{"compound": "cubic pyrochlore Ca2Ta2O7", "system": "[111] axis strained uniaxially by -3%", "method": "r²SCAN", "remark": "without LO-TO splitting", "highest-frequency Γ mode without LO–TO splitting [cm^-1]": 956}
{"compound": "Be2CdZn2S5", "space_group": "R3m", "method": "DD-r2SCANH", "calculated band gap [eV]": 3.85}
{"compound": "NiGeO3", "space_group": "R-3", "method": "MACE-MPA-0 (machine-learned potential)", "cell volume per atom [Å³/atom]": 10.0}
{"compound": "BeZnIBr3", "space_group": "P1", "method": "rVV10", "formation energy per atom [eV/atom]": -1.08}
{"compound": "ZrSi4C2Ge3", "space_group": "Imm2", "method": "GGA-PBEsol", "average DOS within approximately ±0.2 eV of the Fermi level [states/eV per atom]": 0.301, "Voigt–Reuss–Hill shear modulus [GPa]": 45.43, "E_VRH [GPa]": 120.2, "polycrystalline Poisson's ratio ν (Hill average)": 0.323, "longitudinal sound velocity vl (polycrystalline) [km s⁻¹]": 6.269, "polycrystalline transverse sound velocity [km s⁻¹]": 3.207}
{"compound": "PbGe4C", "space_group": "P3m1", "method": "HSE", "remark": "without LO-TO splitting", "highest-frequency Γ mode without LO–TO splitting [cm^-1]": 668}
{"compound": "LaPtSn", "space_group": "P-6m2", "method": "HSEsol", "average DOS within approximately ±0.4 eV of the Fermi level [states/eV per atom]": 0.374, "highest Gamma-point phonon wavenumber of the calculated cell [cm^-1]": 192.9}
{"compound": "Nb3Ru4Ag", "space_group": "I4/mmm", "method": "HISS", "average DOS within approximately ±0.2 eV of the Fermi level [states/eV per atom]": 0.122}
{"compound": "CaIrCoSi2", "space_group": "I-4m2", "method": "PET-OMat-S (machine-learned potential)", "elastic constant C44 [GPa]": 81.27, "polycrystalline Poisson's ratio ν (Hill average)": 0.236, "longitudinal sound velocity vl (polycrystalline) [km s⁻¹]": 5.716, "polycrystalline transverse sound velocity [km s⁻¹]": 3.360, "elastic Debye temperature θD [K]": 439.5}
{"compound": "PdCu2Sn4", "space_group": "R-3m", "method": "HSE", "formation energy per atom [eV/atom]": -0.16}
{"compound": "Sn2TaSe4Te2", "space_group": "C2/m", "method": "HSE06+D3(BJ)", "cell volume per atom [Å³/atom]": 25.5}
{"compound": "Ga5P2As2Sb", "space_group": "R3m", "system": "at 6 GPa", "method": "r2SCANh", "cell volume per atom [Å³/atom]": 21.2}
{"compound": "ordered CuGa0.5Al1.5", "space_group": "P-4m2", "method": "GGA-PBEsol", "bulk modulus K [GPa]": 103}
{"compound": "Ta3Zr3CN2", "space_group": "P3m1", "method": "r2SCAN+SOC", "formation energy per atom [eV/atom]": -1.00}
{"compound": "CdO", "space_group": "Pm-3m", "method": "GGA-PBEsol", "average DOS within approximately ±0.2 eV of the Fermi level [states/eV per atom]": 0.293, "Fermi-surface average of vF [10⁵ m/s]": 1.593, "energy relative to the rock-salt phase [meV/atom]": 374.3}
{"compound": "Mg3SSe2", "space_group": "Immm", "system": "+2% isotropic strain within the (001) plane", "method": "DFT-LDA", "energy relative to the unstrained structure [meV/atom]": 7.063, "average in-plane stress (tensile positive) [GPa]": 2.871}